## CsKSb2S4 [C2, no. 5]
r²SCAN+rVV10 results
density: 3.46 g/cm³
energy above competing phases: 38 meV/atom
cohesive energy: 3.29 eV/atom

## Mg2Sb2Te5 [P-3m1, no. 164]
r²SCAN results
volume: 30.9 Å³ per atom

## Pd9In7Se4 [R-3m, no. 166]
r²SCAN+rVV10 results
bulk modulus: 97 GPa

## TlGe2Te3 [P-31m], (2-1-12) surface
r²SCAN+rVV10 results
surface energy: 0.33 J/m²

## LaIn3S6 (10-1) surface [P21/m, no. 11]
r²SCAN results
surface energy: 0.17 J/m²

## PbZnF6 [R-3, no. 148]
DD-r²SCANH with spin-orbit coupling results
excess of the least direct gap over the band gap by DD-r2SCANH: 0.00 eV

## Sn18Ge5 [I-43m, no. 217]
HSE06 results
computed band gap: 0.40 eV

## PtSiS [P213], temperature: 300, doping: 20
r²SCAN's bands with HSE06's correction to the gap (with spin-orbit coupling) results
computed band gap with spin-orbit coupling, negative for an overlap: 1.96 eV